Computed values

r²SCAN+D3(BJ)-ATM+SOC predicts that PdAuAgCu in P4mm has an average DOS within approximately ±0.2 eV of the Fermi level of 0.296 states/eV per atom and a mean magnitude of the group velocity on the Fermi surface of 8.518 10⁵ m/s. PBEsol predicts that V2Cu3Ir3 in P-6m2 has an average DOS within approximately ±0.2 eV of the Fermi level of 0.693 states/eV per atom, a shear modulus (VRH average) of 120.1 GPa, an isotropic Young's modulus in the Voigt–Reuss–Hill (VRH) scheme of 313.2 GPa, a C11 of 465.5 GPa, a C12 of 194.0 GPa and a C13 of 154.2 GPa. r²SCAN gives Ni4CdSb in C2/m an average DOS within approximately ±0.2 eV of the Fermi level of 0.704 states/eV per atom. PBEsol gives Ti5Rh in P4/mmm an average DOS within approximately ±0.2 eV of the Fermi level of 1.270 states/eV per atom, a shear modulus (VRH average) of 58.86 GPa, an isotropic Young's modulus in the Voigt–Reuss–Hill (VRH) scheme of 154.4 GPa, a C11 of 227.6 GPa, a C12 of 94.32 GPa and a C13 of 111.0 GPa. rVV10 predicts that ScPd2Au in P4/mmm has an average DOS within approximately ±0.2 eV of the Fermi level of 0.227 states/eV per atom and a mean magnitude of the group velocity on the Fermi surface of 3.632 10⁵ m/s. revTPSS predicts that Hf$_3$Si$_2$ in P4/mbm ((001)-plane biaxial strain: +0.5%) has an average DOS within approximately ±0.2 eV of the Fermi level of 0.714 states/eV per atom. r²SCAN gives Ti$_4$S$_3$O$_3$ in C2 an average DOS within approximately ±0.2 eV of the Fermi level of 0.463 states/eV per atom, a spin polarisation in the vicinity of the Fermi level of 13.83 % and a largest local spin magnetic moment μ$_{spin}$ of 0.570 μ_B. PBEsol gives Al$_4$Se$_3$S$_2$ in C2/m an average DOS within approximately ±0.2 eV of the Fermi level of 0.231 states/eV per atom. HISS gives TaTiAu8 in Cmmm an average DOS within approximately ±0.2 eV of the Fermi level of 0.355 states/eV per atom. LDA predicts that Sb$_2$AsS$_2$ in C2/m (at 3 gigapascals) has an average DOS within approximately ±0.2 eV of the Fermi level of 0.047 states/eV per atom. PBEsol predicts that Au$_3$Ag$_2$In in P-6m2 has an average DOS within approximately ±0.2 eV of the Fermi level of 0.272 states/eV per atom, an unscreened plasma energy averaged over polarisation directions of 7.313 eV, an unscreened plasma energy in the basal plane of 7.460 eV, a free-carrier plasma energy in the c direction of 7.010 eV, a direction-averaged ρλ of 10.62 10⁻¹⁶ Ω m² and an in-plane ρλ product of 9.766 10⁻¹⁶ Ω m². HSE12 gives TeSe$_3$ in R-3c (remark: doubtful) an average DOS within approximately ±0.2 eV of the Fermi level of 0.286 states/eV per atom. TM gives RbVI$_6$ in C2/m an average DOS within approximately ±0.2 eV of the Fermi level of 0.664 states/eV per atom, a spin polarisation in the vicinity of the Fermi level of 42.30 % and a largest local spin magnetic moment μ$_{spin}$ of 1.208 μ_B. HISS gives MnAu$_2$Ga in Fm-3m an average DOS within approximately ±0.2 eV of the Fermi level of 0.245 states/eV per atom, a spin polarisation in the vicinity of the Fermi level of -15.90 % and a largest local spin magnetic moment μ$_{spin}$ of 4.574 μ_B. WC gives ZrCuIn in P6$_3$mc an average DOS within approximately ±0.2 eV of the Fermi level of 0.307 states/eV per atom. AM05 predicts that rhombohedral LaFeO$_3$ ((0001) biaxial strain, ε$_∥$ = +2.4%, ε$_⊥$ = 0) has an average DOS within approximately ±0.2 eV of the Fermi level of 0.562 states/eV per atom, a spin polarisation in the vicinity of the Fermi level of -52.72 % and a largest local spin magnetic moment μ$_{spin}$ of 3.389 μ_B. Experiment gives unstrained LaFeO3 (Pnma) an ordered moment of 4.6 μB (for Fe). r²SCAN gives Ta$_3$Cr in Pm-3n (cell parameters taken from Mo$_3$Cr) an average DOS within approximately ±0.2 eV of the Fermi level of 0.695 states/eV per atom and a spin polarisation in the vicinity of the Fermi level of -19.25 %. r²SCAN+SOC gives TiMo$_5$ in Cmmm an average DOS within approximately ±0.2 eV of the Fermi level of 0.539 states/eV per atom. HISS gives BaScSe2 in R-3m an average DOS within approximately ±0.2 eV of the Fermi level of 0.402 states/eV per atom and a mean magnitude of the group velocity on the Fermi surface of 5.841 10⁵ m/s. r²SCAN predicts that fluorite-type PtAl2 in Fm-3m has an average DOS within approximately ±0.2 eV of the Fermi level of 0.379 states/eV per atom and a mean magnitude of the group velocity on the Fermi surface of 10.34 10⁵ m/s. MS-PBEl predicts that NbTaAl$_6$ in P4/mmm (remark: doubtful: the average over energy may be far from the value at the Fermi level itself, and can even change the other way) has an average DOS within approximately ±0.2 eV of the Fermi level of 0.137 states/eV per atom. HSE03 predicts that Cr4Pd in Fmmm (on the lattice of V4Pd) has an average DOS within approximately ±0.2 eV of the Fermi level of 0.798 states/eV per atom. rSCAN predicts that TiMoZnAl in Pmmm (cell parameters taken from TiMoAuAl) has an average DOS within approximately ±0.2 eV of the Fermi level of 0.484 states/eV per atom and a mean magnitude of the group velocity on the Fermi surface of 4.318 10⁵ m/s. WC+SOC gives CoInSi in P2$_1$/m an average DOS within approximately ±0.2 eV of the Fermi level of 0.540 states/eV per atom.